Calculations on HfCuGaAl in Pmmm with PBEsol yield a phonon-limited resistivity at 300 K of 13.3 μΩ cm.